Relaxed structures from a DFT study of the reaction Ni(PF3)* → Ni* + PF3* on Ni-terminated δ-Ni2Si(100) (axes b < a < c) precovered with 8.6 SiCl per nm²

They can include metastable forms and reference structures, such as a clean host or a free molecule. Learned potentials proposed many of the starting structures, and made any amorphous part.

A slab (Cl9Ni48Si33), relaxed in rev-vdW-DF2 with the first 32 atoms held:
90
Lattice="10.2355 0 0 -0.551 10.2207 0 0 0 27.5" pbc="T T F"
Ni 0.311 1.679 6
Ni 7.85 4.234 6
Ni 5.154 6.789 6
Ni 2.457 9.344 6
Ni 4.737 0.949 6.646
Ni 2.041 3.504 6.646
Ni 9.58 6.059 6.646
Ni 6.883 8.614 6.646
Si 9.008 0.055 6.872
Si 6.311 2.61 6.872
Si 3.615 5.165 6.872
Si 0.918 7.72 6.872
Si 2.542 1.332 7.232
Si -0.155 3.887 7.232
Si 7.384 6.443 7.232
Si 4.687 8.998 7.232
Ni 8.507 2.226 7.459
Ni 5.81 4.782 7.459
Ni 3.114 7.337 7.459
Ni 0.417 9.892 7.459
Ni 6.777 0.401 8.104
Ni 4.081 2.956 8.104
Ni 1.384 5.511 8.104
Ni 8.923 8.067 8.104
Ni 0.762 2.154 8.508
Ni 8.3 4.709 8.508
Ni 5.604 7.264 8.508
Ni 2.907 9.819 8.508
Ni 9.268 0.329 9.154
Ni 6.571 2.884 9.154
Ni 3.874 5.439 9.154
Ni 1.178 7.994 9.154
Si 7.132 8.88 9.229
Si 4.996 1.23 9.363
Si 2.291 3.772 9.399
Si 9.847 6.321 9.35
Si 8.753 2.535 9.693
Si 3.365 7.627 9.702
Si 0.7 10.154 9.707
Si 6.062 5.049 9.755
Ni 7.654 6.703 9.908
Ni 4.948 9.292 9.929
Ni 2.798 1.592 9.98
Ni 0.096 4.17 9.989
Ni 7.272 0.928 10.628
Ni 4.483 3.432 10.604
Ni 9.394 8.564 10.604
Ni 1.909 5.956 10.661
Ni 0.214 1.599 10.915
Ni 5.097 6.862 10.991
Ni 7.921 4.266 11.083
Ni 2.516 9.383 11.085
Ni 6.909 8.589 11.439
Ni 4.829 0.96 11.69
Ni 1.879 3.369 11.682
Ni 9.663 6.128 11.699
Si 1.039 7.784 11.749
Si 6.334 2.702 11.851
Si 8.969 0.007 11.972
Si 3.54 5.062 12.021
Si 7.412 6.426 12.184
Si 4.663 8.973 12.212
Si 2.632 1.24 12.268
Si 9.992 3.969 12.297
Ni 5.776 4.867 12.259
Ni 8.492 2.21 12.602
Ni 0.394 9.912 12.554
Ni 3.223 7.277 12.666
Ni 6.844 0.143 13.058
Ni 3.985 2.958 13.059
Ni 8.766 8.094 13.089
Si 0.391 1.78 13.242
Ni 1.502 5.378 13.268
Si 5.238 6.665 13.688
Si 5.038 1.322 14.099
Si 9.844 6.346 14.081
Si 6.778 8.45 14.168
Si 7.306 1.896 14.446
Si 0.215 8.803 14.502
Si 2.642 3.871 14.623
Si 2.023 7.245 14.565
Cl 0.912 2.318 15.263
Cl 5.363 5.457 15.409
Cl 4.106 0.232 15.606
Cl 8.928 5.401 15.676
Cl 6.734 8.578 16.248
Cl 7.838 2.037 16.427
Cl -0.188 9.467 16.415
Cl 2.601 7.189 16.546
Cl 2.974 3.896 16.702
